Simulation summary

According to r2SCAN, a (0001)-oriented surface of Nb₃MnSe₆ (space group P6₃22) (terminated by half a plane of Mn over 3 Se) has an E_surf of 0.50 J/m^2.

According to r2SCAN, a (1 0 2̄)-oriented surface of W₁₇O₄₇ (space group P2/m) (terminated by O over O) has an E_surf of 0.77 J/m^2.

At the r2SCAN level, the (110) surface of Y3HfN4 (space group Cmmm) (ending in half a plane of Y over 2 N) shows an E_surf of 2.25 J/m^2.

At the r2SCAN level, a (1 0 1)-oriented surface of YB (space group Pnma) (terminated by 2 Y over Y) shows an E_surf of 1.15 J/m^2.

At the r2SCAN level, a (1 0 0)-oriented surface of Gd₂Si₂O₇ (space group Pnma) (terminated by 2 O over Si) shows an E_surf of 1.01 J/m^2.

According to r2SCAN, a (1 0 3)-oriented surface of Co₂TbB₂ (space group I4/mmm) (terminated by Co over TbB₂) has an E_surf of 2.23 J/m^2.

According to r2SCAN, a (011̄2)-oriented surface of Ru₂SrO₈ (space group R3̄) (terminated by O over O, Ru, O, O and Sr) has an E_surf of 0.32 J/m^2.

At the r2SCAN level, a (1 0 1)-oriented surface of CoSr₂O₄ (space group I4/mmm) (terminated by half a plane of O over Sr) shows an E_surf of 1.22 J/m^2.